{"compound": "electron-induced loss of a singly charged oxygen cation from gas-phase ZrO(OH) leaving neutral Zr(OH) and 2 free electrons", "method": "PBE0-D3(BJ)//ωB97X-D3(BJ)", "remark": "not checked against measurements", "thermochemical threshold energy at 0 K [eV]": 21.56}
{"compound": "the gas-phase dissociative ionization e⁻ + Si(CF3)Cl2 → Si(CF3)Cl + Cl⁺ + 2 e⁻", "method": "CCSD(T)//ωB97X-D3(BJ)", "remark": "not checked against measurements", "thermochemical threshold energy at 0 K [eV]": 16.06}
{"compound": "the gas-phase ion-pair formation e⁻ + BMe(NMe2) → B(NMe2)⁺ + CH3⁻ + e⁻", "method": "B2GP-PLYP-D3(BJ)//ωB97X-D3(BJ)", "remark": "not checked against measurements", "thermochemical threshold energy at 0 K [eV]": 11.17}
{"compound": "Fe(CO)₄⁻ + H dissociation channel of electron attachment to an isolated FeH(CO)₄ molecule", "method": "B2GP-PLYP-D3(BJ)//ωB97X-D3(BJ)", "remark": "not checked against measurements; spin-contaminated", "thermochemical threshold energy at 0 K [eV]": 1.01}
{"compound": "gas-phase dissociative ionization e⁻ + TMCTS → C3H13O4Si4 (SMILES C[SiH]1O[SiH]O[SiH](C)O[SiH](C)O1) + CH3⁺ + 2 e⁻", "system": "parent molecule: 2,4,6,8-tetramethylcyclotetrasiloxane", "method": "ωB97M-V//ωB97X-D3(BJ)", "remark": "not checked against measurements", "thermochemical threshold energy at 0 K [eV]": 13.87}
{"compound": "the gas-phase ion-pair formation e⁻ + CH2C≡CH → C2H⁻ + CH2⁺ + e⁻", "system": "parent molecule: propargyl radical", "method": "ωB97M-V//ωB97X-D3(BJ)", "remark": "not checked against measurements", "thermochemical threshold energy at 0 K [eV]": 13.57}
{"compound": "gas-phase electron-impact dissociative ionization e + Ni(CO)(PF₃) → Ni(PF₃)⁺ + CO + 2e", "method": "PBE0-D3(BJ)//ωB97X-D3(BJ)", "remark": "not checked against measurements", "thermochemical threshold energy at 0 K [eV]": 9.01}
{"compound": "the gas-phase dissociative electron attachment e⁻ + Co(SiCl3)(CO)3 → Co(SiCl3)(CO)2⁻ + CO", "method": "r2SCAN-D4//ωB97X-D3(BJ)", "remark": "not checked against measurements; the double hybrid and the other functionals disagree", "thermochemical threshold energy at 0 K [eV]": -0.84}
{"compound": "the gas-phase ion-pair formation e⁻ + SnH3(vinyl) → SnH3⁻ + C2H3⁺ + e⁻", "method": "ωB97M-V//ωB97X-D3(BJ)", "remark": "not checked against measurements", "thermochemical threshold energy at 0 K [eV]": 9.81}
{"compound": "electron-induced loss of a singly charged chlorine cation from gas-phase SiF₂ClBr leaving neutral SiF₂Br and 2 free electrons", "method": "CCSD(T)//ωB97X-D3(BJ)", "remark": "not checked against measurements", "thermochemical threshold energy at 0 K [eV]": 17.78}
{"compound": "gas-phase dissociative ionization e⁻ + HfCl3(NEt2) → HfCl3 + NEt2⁺ (rearranged) + 2 e⁻", "method": "ωB97M-V//ωB97X-D3(BJ)", "remark": "not checked against measurements", "thermochemical threshold energy at 0 K [eV]": 9.32}
{"compound": "gas-phase ion-pair formation e⁻ + SiMe2(OSiMe3) → SiMe(OSiMe3)⁺ + CH3⁻ + e⁻", "method": "ωB97M-V//ωB97X-D3(BJ)", "remark": "not checked against measurements", "thermochemical threshold energy at 0 K [eV]": 9.69}
{"compound": "gas-phase dissociative electron attachment e⁻ + Si(nPr)(OMe)2 → Si(nPr)(OMe)⁻ + OCH3", "method": "CCSD(T)//ωB97X-D3(BJ)", "remark": "not checked against measurements", "thermochemical threshold energy at 0 K [eV]": 3.21}
{"compound": "Cl⁻ formation from gaseous YCl₃(PH₃) by electron-induced ion-pair dissociation, leaving YCl₂(PH₃)⁺", "method": "B2GP-PLYP-D3(BJ)//ωB97X-D3(BJ)", "remark": "not checked against measurements", "thermochemical threshold energy at 0 K [eV]": 7.80}
{"compound": "gas-phase dissociative ionization e⁻ + MoCl5(NHMe2) → MoCl5 + HNMe2⁺ + 2 e⁻", "method": "B2GP-PLYP-D3(BJ)//ωB97X-D3(BJ)", "remark": "not checked against measurements", "thermochemical threshold energy at 0 K [eV]": 9.44}
{"compound": "the gas-phase dissociative ionization e⁻ + Si(OMe)(OEt) → Si(OMe) + OEt⁺ (rearranged) + 2 e⁻", "method": "B2GP-PLYP-D3(BJ)//ωB97X-D3(BJ)", "remark": "not checked against measurements", "thermochemical threshold energy at 0 K [eV]": 11.04}
{"compound": "gas-phase electron-impact dissociative ionization e + AlCl(NCO) → Al(NCO)⁺ + Cl + 2e", "method": "CCSD(T)//ωB97X-D3(BJ)", "remark": "not checked against measurements", "thermochemical threshold energy at 0 K [eV]": 12.15}
{"compound": "gas-phase dissociative ionization e⁻ + SnH3(vinyl) → SnH2(vinyl) + H⁺ + 2 e⁻", "method": "PBE0-D3(BJ)//ωB97X-D3(BJ)", "remark": "not checked against measurements", "thermochemical threshold energy at 0 K [eV]": 16.70}
{"compound": "gas-phase ion-pair process e⁻ + AsH(NH₂) → AsH⁺ + NH₂⁻ + e⁻", "method": "PBE0-D3(BJ)//ωB97X-D3(BJ)", "remark": "not checked against measurements", "thermochemical threshold energy at 0 K [eV]": 11.83}
{"compound": "the gas-phase dissociative electron attachment e⁻ + SiMe2(OH) → SiMe(OH) + CH3⁻", "method": "r2SCAN-D4//ωB97X-D3(BJ)", "remark": "not checked against measurements", "thermochemical threshold energy at 0 K [eV]": 2.46}
{"compound": "reaction Al(OSiH₃)(g) + e⁻ → Al⁻(g) + SiH₃O(g)", "method": "B2GP-PLYP-D3(BJ)//ωB97X-D3(BJ)", "remark": "not checked against measurements", "thermochemical threshold energy at 0 K [eV]": 5.69}
{"compound": "the gas-phase dissociative electron attachment e⁻ + ReOF → ReF + O⁻", "method": "r2SCAN-D4//ωB97X-D3(BJ)", "remark": "not checked against measurements; a ground state's spin is unsure", "thermochemical threshold energy at 0 K [eV]": 5.67}
{"compound": "gas-phase dissociative electron attachment e⁻ + WF6(SMe2) → WF5(SMe2)⁻ + F", "method": "PBE0-D3(BJ)//ωB97X-D3(BJ)", "remark": "not checked against measurements", "thermochemical threshold energy at 0 K [eV]": 2.03}
{"compound": "gas-phase dissociative ionization e⁻ + LiCp → Li + Cp⁺ + 2 e⁻", "method": "B2GP-PLYP-D3(BJ)//ωB97X-D3(BJ)", "remark": "not checked against measurements", "thermochemical threshold energy at 0 K [eV]": 11.84}
{"compound": "gas-phase ion-pair formation e⁻ + ZrF4(OMe2) → ZrF4⁻ + Me2O⁺ + e⁻", "method": "r2SCAN-D4//ωB97X-D3(BJ)", "remark": "not checked against measurements", "thermochemical threshold energy at 0 K [eV]": 9.73}
{"compound": "H⁻ formation from gaseous GeH₂(OH)₂ by electron-induced ion-pair dissociation, leaving GeH(OH)₂⁺", "method": "B2GP-PLYP-D3(BJ)//ωB97X-D3(BJ)", "remark": "not checked against measurements", "thermochemical threshold energy at 0 K [eV]": 10.35}
{"compound": "the gas-phase ion-pair formation e⁻ + Ru(allyl)Br(CO) → Ru(allyl)Br⁻ + CO⁺ + e⁻", "method": "r2SCAN-D4//ωB97X-D3(BJ)", "remark": "not checked against measurements", "thermochemical threshold energy at 0 K [eV]": 14.53}
{"compound": "electron-induced loss of a singly charged hydrogen cation from gas-phase SiHFCl leaving neutral SiFCl and 2 free electrons", "method": "B2GP-PLYP-D3(BJ)//ωB97X-D3(BJ)", "remark": "not checked against measurements", "thermochemical threshold energy at 0 K [eV]": 15.45}
{"compound": "gas-phase dissociative ionization e⁻ + SiH2(thf) → SiH2⁺ + THF + 2 e⁻", "system": "thf: tetrahydrofuran", "method": "CCSD(T)//ωB97X-D3(BJ)", "remark": "not checked against measurements", "thermochemical threshold energy at 0 K [eV]": 10.03}
{"compound": "gas-phase dissociative ionization e⁻ + SnMe3(NEt2) → SnMe2(NEt2)⁺ + CH3 + 2 e⁻", "method": "r2SCAN-D4//ωB97X-D3(BJ)", "remark": "not checked against measurements", "thermochemical threshold energy at 0 K [eV]": 8.47}
{"compound": "the gas-phase ion-pair formation e⁻ + MoCp2(NH2) → MoCp2⁺ + NH2⁻ + e⁻", "method": "PBE0-D3(BJ)//ωB97X-D3(BJ)", "remark": "not checked against measurements", "thermochemical threshold energy at 0 K [eV]": 7.51}
{"compound": "process e⁻ + Co(CO)(NO)(N₂) → Co(NO)(N₂)⁻ + CO (DEA, gas phase)", "method": "PBE0-D3(BJ)//ωB97X-D3(BJ)", "remark": "not checked against measurements", "thermochemical threshold energy at 0 K [eV]": 0.19}